tetragonal HfRh4Zn2Al intermetallic [P4/mmm] by DFT-LDA => volume 13.6 A^3/atom
Rh3Al [P63/mmc] by r²SCAN => ΔEf -0.50 eV/atom
tetragonal Sc5Co4Ni intermetallic [P4/mmm], +1.6% uniaxial strain along [100] by GGA-PBEsol => volume 14.7 A^3/atom
trigonal AlAs3Ga3P [P3m1], +2% biaxial strain in the (0001) plane, other dimensions held by AM05 => total energy per atom referenced to zero strain 9.109 meV per atom, mean biaxial stress (tension positive) 3.298 GPa